Calculated properties

Within BEEF-vdW + harmonic transition-state theory on rescaled rev-vdW-DF2 geometries and vibrations, outward diffusion of C at the Si/Ti-terminated Ti5Si3(0001) surface (2.1 C atoms/nm², from its most stable site 2.15 to 4.3 Å deep to that up to 2.15 Å deep) (remark: not checked against measurements) is found to have a log10 of the rate coefficient in 1/s at 200 °C of -22.7, a log10 of the rate coefficient in 1/s at 300 °C of -16.5 and a log10 of the rate coefficient in 1/s at 400 °C of -12.1. The reaction In-O + NH3 → In-NH2 + H-O of one molecule with one In-O bond in amorphous In2O3 network (a 2.15-Å bond chosen so that the product is low in energy, with 6 O on the attacked In and 4 In on the leaving O at 95°, 103° and 124° to the bond) was studied in transition-state theory on r2SCAN+rVV10 (remark: not checked against measurements; a learned potential made the glass; other bonds change too; the search is unsure in glasses with a metal; leaves out any barrier to the bond's final parting; no tunnelling or back reaction), where its log10(k/s⁻¹) at 400 °C, with the molecule already next to the bond equals 7.4, its base-10 logarithm of the per-bond reaction rate in s⁻¹ under equilibrium with the gas phase (p = 1 bar, T = 400 °C) equals -8.4, its log10(k/s⁻¹) at 900 °C, with the molecule already next to the bond equals 9.9 and its base-10 logarithm of the per-bond reaction rate in s⁻¹ under equilibrium with the gas phase (p = 1 bar, T = 900 °C) equals -2.9. The reaction Si-Si + H2 → Si-H + H-Si of one molecule with one Si-Si bond in silicon-rich hydrogenated amorphous silicon nitride (SiN:H) with 13% H (modelled as Si52N56H16) (at one 2.37 Å bond picked as typical, with the attacked Si bonded to 1 H, 2 N and 1 Si, and the leaving Si to 2 N and 2 Si at angles of 105°, 115° and 124° to the bond) was studied in transition-state theory on r2SCAN+rVV10 (remark: not checked against measurements; the glass is a bond-switching model; other bonds change too; may be several orders of magnitude too high; the highest of 2 saddles; rough, as the saddle's unstable mode wasn't resolved; a higher saddle may lie on the way; no tunnelling or back reaction), where its log10(k/s⁻¹) at 25 °C, with the molecule already next to the bond equals 4.3 and its base-10 logarithm of the per-bond reaction rate in s⁻¹ under equilibrium with the gas phase (p = 1 bar, T = 25 °C) equals -32.7. inward diffusion of boron at the Si-terminated (011) face of RhSi with the MnP structure (cell axes b < a < c, 1.3 B per nm², starting at the favoured surface site and ending at the favoured site ≤ 2.15 Å deep) was studied in rev-vdW-DF2 + harmonic transition-state theory (remark: not checked against measurements), where its log10 of the rate coefficient in 1/s at 200 °C equals 5.5, its log10 of the rate coefficient in 1/s at 300 °C equals 6.7 and its log10 of the rate coefficient in 1/s at 400 °C equals 7.6. Within transition-state theory on r2SCAN+rVV10, the reaction Ge-Se + HF → Ge-F + H-Se of one molecule with one Ge-Se bond in amorphous GeSe2 network (one typical bond, r = 2.37 Å, θ(Ge–Se–Ge) = 98°, nearest neighbors of attacked Ge: 4 Se, of leaving Se: 2 Ge) (remark: not checked against measurements; a learned potential made the glass; may be several orders of magnitude too high; the highest of 2 saddles; no tunnelling or back reaction) is found to have a log10(k/s⁻¹) at 25 °C, with the molecule already next to the bond of -9.8 and a base-10 logarithm of the per-bond reaction rate in s⁻¹ under equilibrium with the gas phase (p = 1 bar, T = 25 °C) of -9.9. Within BEEF-vdW + harmonic transition-state theory on rescaled rev-vdW-DF2 geometries and vibrations, outward migration of N at the Si-terminated (10-11) surface of hexagonal MoSi2 (θ_N = 5.6 nm⁻² (4 atoms/cell), least-bound atom, IS: lowest minimum at depth 2.15–4.3 Å, FS: lowest subsurface minimum at depth ≤ 2.15 Å, rest of the adlayer still adsorbed) (remark: not checked against measurements; the layer reconstructs the surface, and other reconstructions may be lower; a lower route may have been missed) is found to have a log10 of the rate coefficient in 1/s at 200 °C of 6.5, a log10 of the rate coefficient in 1/s at 300 °C of 7.6 and a log10 of the rate coefficient in 1/s at 400 °C of 8.5. out-diffusion of hydrogen at the (10-11) face of ruthenium (from the most stable absorbed state of H at depth 2.15–4.3 Å to that at depth ≤ 2.15 Å, at 1.5 atoms/nm², tunneling ignored) was studied in RPBE + harmonic transition-state theory on rescaled rev-vdW-DF2 geometries and vibrations (remark: the same calculation in rev-vdW-DF2 missed its lab check), where its log10 of the rate coefficient in 1/s at 200 °C equals 7.2, its log10 of the rate coefficient in 1/s at 300 °C equals 8.2 and its log10 of the rate coefficient in 1/s at 400 °C equals 8.9. H migration toward the Si-terminated (110) face of Mo3Si from below (adsorbed H at 10.3 nm⁻² (7/cell), least-bound atom only, rest left on the surface, outward from its best site 2.15–4.3 Å into the slab to its best site in the top 2.15 Å, tunnelling omitted) was studied in r2SCAN+rVV10 + harmonic transition-state theory on rescaled rev-vdW-DF2 geometries and vibrations (remark: not checked against measurements), where its log10 of the rate coefficient in 1/s at 200 °C equals 9.9, its log10 of the rate coefficient in 1/s at 300 °C equals 10.5 and its log10 of the rate coefficient in 1/s at 400 °C equals 10.9. inward hopping of B atoms at the RhAl(110) surface with Al/Rh termination (1.3 B atoms/nm², from the lowest-energy site within 2.15 Å below the surface to the lowest-energy site at a depth of 2.15–4.3 Å) was studied in rev-vdW-DF2 + harmonic transition-state theory (remark: not checked against measurements), where its log10 of the rate coefficient in 1/s at 200 °C equals -12.0, its log10 of the rate coefficient in 1/s at 300 °C equals -7.6 and its log10 of the rate coefficient in 1/s at 400 °C equals -4.6. outward diffusion of O at the stepped Rh(211) surface (the most weakly bound atom of an adsorbed layer of 5.6 O atoms/nm² (4 per cell), with the others left on the surface, from its most stable site 2.15 to 4.3 Å deep to that up to 2.15 Å deep) was studied in rev-vdW-DF2 + harmonic transition-state theory (remark: not checked against measurements), where its log10 of the rate coefficient in 1/s at 200 °C equals 1.2, its log10 of the rate coefficient in 1/s at 300 °C equals 3.3 and its log10 of the rate coefficient in 1/s at 400 °C equals 4.8. The reaction La-O + CH3OH → La-OCH3 + H-O of one molecule with one La-O bond in amorphous La2Si2O7 network (one scissile bond of 2.36 Å picked for a low-energy TS, attacked La centre bearing 6 O, departing O bearing 1 Si and 2 La at 101° and 165° to the scissile bond) was studied in transition-state theory on r2SCAN+rVV10 (remark: not checked against measurements; a learned potential made the glass; other bonds change too; may be several orders of magnitude too high; the search is unsure in glasses with a metal; no tunnelling or back reaction), where its log10(k/s⁻¹) at 25 °C, with the molecule already next to the bond equals 6.1 and its base-10 logarithm of the per-bond reaction rate in s⁻¹ under equilibrium with the gas phase (p = 1 bar, T = 25 °C) equals 6.1. Within rev-vdW-DF2 + harmonic transition-state theory, P diffusion into the Si-terminated PtSi(011) surface (cell axes b < a < c, 1.3 P per nm², starting at the favoured surface site and ending at the favoured site ≤ 2.37 Å deep) (remark: not checked against measurements; the saddle leads to a state with a displaced host atom) is found to have a log10 of the rate coefficient in 1/s at 200 °C of -16.5, a log10 of the rate coefficient in 1/s at 300 °C of -11.4 and a log10 of the rate coefficient in 1/s at 400 °C of -7.9.